[HSE06] 2H-AlN, boron at the aluminum position adjacent to lithium at the aluminum position (B_Al–Li_Al), charge 0, spin 1, about C1 symmetry, nucleus: Al with 4 N at 1.87 to 1.91 Å, 4.57 Å from the atom with the most spin: quadrupole coupling eQVzz/h of ²⁷Al = 5.01 MHz, field-gradient asymmetry η = 0.56, net spin on the atom (in its Voronoi cell) = -0.004 electrons, net s spin on the atom (in its PAW sphere) = -0.003 electrons, net p spin on the atom (in its PAW sphere) = -0.005 electrons, net d spin on the atom (in its PAW sphere) = 0.003 electrons